With r2SCAN meta-GGA, we obtain for Mg3Ag3Sn in P63/m a nearest neighbours (Mg–Ag) of 2.83 Å and a nearest neighbours (Mg–Sn) of 3.05 Å. Calculations on monoclinic Li$_{4}$(OH)$_{3}$I in P2$_{1}$/m, #11 with r2SCAN meta-GGA yield a nearest neighbours (O–H) of 0.96 Å, a nearest neighbours (Li–O) of 1.91 Å and a nearest neighbours (Li–I) of 2.81 Å.